Computed values

MgAg2SiOSe3 in #8; GGA-PBEsol; atomic volume: 21.0 Å^3/atom